Calculated properties

## amorphous HfO2 with 6.7 F per nm², C atom (in C2H3O2; bonded to 3 H and C) of reacted acetic acid (split into C2H3O2 (on Hf) and H (on O)), coverage 0.84 per nm²
PBEsol ΔSCF on r2SCAN+rVV10 geometries results
remark: not checked against measurements; one small patch, and a learned potential made the glass; the surface is metastable, as it has a lower form; other products may be lower
core-level C 1s binding-energy shift (relative to C bonded to 3 H and C in gaseous AcOH): -0.50 eV

## α-cristobalite SiO₂ (101) with a trimethylsiloxy grafting density of 2.4 nm⁻² and a surface OH density of 2.4 nm⁻², C atom (in a molecule with no bond to the surface; bonded to 3 H and C) of intact adsorbed EtOH, coverage 0.61 per nm²
HSE06 ΔSCF on r2SCAN+rVV10 geometries results
remark: not checked against measurements; one of several forms of this termination
core-level C 1s binding-energy shift (relative to C bonded to 3 H and C in gaseous EtOH): -0.90 eV

## pristine (001) facet of C54-type TiSi₂, C atom (bonded to 3 H and N; one of 2 alike) of intact adsorbed HNMe2, coverage 0.64 per nm²
r2SCAN ΔSCF on r2SCAN+rVV10 geometries results
remark: not checked against measurements; the thin slab distorts; the surface is metastable, as it has a lower form
core-level C 1s binding-energy shift (relative to C bonded to 3 H and N in gaseous HNMe2, after adding the adsorbate-free surface's work function): -1.16 eV
initial-state part of the C 1s shift (relative to C bonded to 3 H and N in gaseous HNMe2, after adding the adsorbate-free surface's work function): 1.05 eV
final-state (screening) part of the C 1s shift (relative to C bonded to 3 H and N in gaseous HNMe2, after adding the adsorbate-free surface's work function): -2.21 eV

## clean β-Si₃N₄(0001) surface, C atom (bonded to 2 C and N) of intact adsorbed aniline, coverage 0.67 per nm²
PBEsol ΔSCF on r2SCAN+rVV10 geometries results
remark: not checked against measurements; the surface is metastable, as it has a lower form
core-level C 1s binding-energy shift (relative to C bonded to N and 2 C in gaseous aniline): -0.16 eV

## Ir(111) with a quarter monolayer of O adsorbed at fcc hollows in a (2×2) pattern, C atom (in CH3; bonded to 3 H, and to O of the surface) of reacted AlHMe2 (split into CH3Al (on Ir and O), H (on Ir) and CH3 (on O)), coverage 0.98 per nm²
r2SCAN ΔSCF on r2SCAN+rVV10 geometries results
remark: not checked against measurements; other products may be lower
core-level C 1s binding-energy shift (relative to C bonded to 3 H and Al in gaseous AlHMe2, after adding the adsorbate-free surface's work function): 1.61 eV
initial-state part of the C 1s shift (relative to C bonded to 3 H and Al in gaseous AlHMe2, after adding the adsorbate-free surface's work function): 3.39 eV
final-state (screening) part of the C 1s shift (relative to C bonded to 3 H and Al in gaseous AlHMe2, after adding the adsorbate-free surface's work function): -1.78 eV

## bare Mo(110), C atom (bonded to H and 2 C) of intact adsorbed Pt(MeCp)Me3, coverage 0.89 per nm²
r2SCAN ΔSCF on r2SCAN+rVV10 geometries results
remark: not checked against measurements; partly dissociated, with a bond stretched by over 18%
core-level C 1s binding-energy shift (relative to C bonded to H, 2 C and Pt in gaseous Pt(MeCp)Me3, 1.43, 1.43 and 2.33 Å from its heavy neighbours, after adding the adsorbate-free surface's work function): -1.61 eV
initial-state part of the C 1s shift (relative to C bonded to H, 2 C and Pt in gaseous Pt(MeCp)Me3, 1.43, 1.43 and 2.33 Å from its heavy neighbours, after adding the adsorbate-free surface's work function): 0.58 eV
final-state (screening) part of the C 1s shift (relative to C bonded to H, 2 C and Pt in gaseous Pt(MeCp)Me3, 1.43, 1.43 and 2.33 Å from its heavy neighbours, after adding the adsorbate-free surface's work function): -2.19 eV

## silicon (100) surface (2×1) whose dimers each carry one hydrogen atom and one OH group, with all the groups on the same side of the row, C atom (in a molecule with no bond to the surface; bonded to H, O and 2 C) of intact adsorbed iPrOH, coverage 0.85 per nm²
r2SCAN ΔSCF on r2SCAN+rVV10 geometries results
remark: not checked against measurements
core-level C 1s binding-energy shift (relative to C bonded to H, O and 2 C in gaseous iPrOH): -1.31 eV
initial-state part of the C 1s shift (relative to C bonded to H, O and 2 C in gaseous iPrOH): 0.10 eV
final-state (screening) part of the C 1s shift (relative to C bonded to H, O and 2 C in gaseous iPrOH): -1.41 eV

## bare NiAl(110), C atom (in C2H5; bonded to 2 H and C, and to Al and 2 Ni of the surface) of reacted GaEt3 (split into C4H10Ga (on Al and Ni) and C2H5 (on Al and Ni)), coverage 1.08 per nm²
r2SCAN ΔSCF on r2SCAN+rVV10 geometries results
remark: not checked against measurements; other products may be lower
core-level C 1s binding-energy shift (relative to C bonded to 2 H, C and Ga in gaseous GaEt3, after adding the adsorbate-free surface's work function): -0.77 eV
initial-state part of the C 1s shift (relative to C bonded to 2 H, C and Ga in gaseous GaEt3, after adding the adsorbate-free surface's work function): 2.08 eV
final-state (screening) part of the C 1s shift (relative to C bonded to 2 H, C and Ga in gaseous GaEt3, after adding the adsorbate-free surface's work function): -2.85 eV

## SiO2 on the polar faces of 4H-SiC (model 4), C atom (bonded to 1 O at 1.40 Å and 3 C at 1.63 to 1.67 Å; bonded to the added O; 0.9 Å into the 4H-SiC from the interface at the Si face (0001) of 4H-SiC) at a C dangling bond (backed by three C, a C on a Si site of the top layer) with added OH (charge 0; 0.2 Å into the amorphous SiO2 from the interface at the Si face (0001) of 4H-SiC) in a stack
HSE06 ΔSCF results
remark: atoms' shifts narrowly missed their lab check; one small model of the interface
core-level C 1s binding-energy shift (relative to the mean line inside the 4H-SiC without the defect): 4.27 eV

## amorphous Al2O3 with 7.2 F per nm², C atom (in CH3; bonded to 3 H, and to Al of the surface) of reacted GaMe3 (split into C2H6Ga (on F) and CH3 (on Al)), coverage 0.90 per nm²
PBEsol ΔSCF on r2SCAN+rVV10 geometries results
remark: not checked against measurements; one small patch, and a learned potential made the glass; the surface is metastable, as it has a lower form; other products may be lower
core-level C 1s binding-energy shift (relative to C bonded to 3 H and Ga in gaseous GaMe3): 0.19 eV

## clean (110) surface of RuAl, C atom (bonded to 3 H and N; one of 2 alike) of intact adsorbed SiMe3(NMe2), coverage 1.00 per nm²
PBEsol ΔSCF on r2SCAN+rVV10 geometries results
remark: not checked against measurements
core-level C 1s binding-energy shift (relative to C bonded to 3 H and N in gaseous SiMe3(NMe2), after adding the adsorbate-free surface's work function): -0.72 eV

## bare Ru(0001) slab, C atom (in C8H10ORu; bonded to 3 H and C) of reacted RuCpEt(CO)2 (split into C8H10ORu (on Ru) and CO (on Ru)), coverage 0.99 per nm²
RPBE ΔSCF on r2SCAN+rVV10 geometries results
remark: not checked against measurements; other products may be lower
core-level C 1s binding-energy shift (relative to C bonded to 3 H and C in gaseous RuCpEt(CO)2, after adding the adsorbate-free surface's work function): -0.78 eV

## 4H-SiC in P63mc, vacancy of C next to interstitial H, 4H polytype, charge +3, on the C site with 4 Si at 1.89 Å, atom: C with 4 Si at 1.82 to 1.94 Å, 3.1 Å from the defect
PBEsol ΔSCF on r2SCAN geometries results
remark: such values missed their lab check
core-level C 1s binding-energy shift (relative to the same site in the perfect crystal): 1.40 eV
core-level C 1s binding-energy shift (relative to the mean over C's sites in the perfect crystal): 1.43 eV

## distorted cubic TaN(100) without adsorbates, C atom (bonded to 3 H and Al, and to Ta of the surface; one of 2 alike) of intact adsorbed AlMe3, coverage 0.65 per nm²
PBEsol ΔSCF on r2SCAN+rVV10 geometries results
remark: not checked against measurements; the thin slab distorts; the surface is metastable, as it has a lower form; the slab is probably too thin, so it may be 0.4 eV off
core-level C 1s binding-energy shift (relative to C bonded to 3 H and Al in gaseous AlMe3, after adding the adsorbate-free surface's work function): -1.41 eV

## bare Cu(111), C atom (in CH3; bonded to 3 H, and to 3 Cu of the surface; one of 2 alike) of reacted InMe3 (split into CH3In (on Cu) and 2 × CH3 (on Cu)), coverage 1.14 per nm²
RPBE ΔSCF on r2SCAN+rVV10 geometries results
remark: not checked against measurements; other products may be lower
core-level C 1s binding-energy shift (relative to C bonded to 3 H and In in gaseous InMe3, after adding the adsorbate-free surface's work function): -0.90 eV

## bare a-InGaZnO₄, C atom (bonded to H, 2 C and Zr; one of 5 alike) of intact adsorbed ZrCp(NMe2)3, coverage 0.86 per nm²
HSE06 ΔSCF on r2SCAN+rVV10 geometries results
remark: not checked against measurements; one small patch, and a learned potential made the glass; at best metastable, as a reacted form is lower
core-level C 1s binding-energy shift (relative to C bonded to H, 2 C and Zr in gaseous ZrCp(NMe2)3): 0.95 eV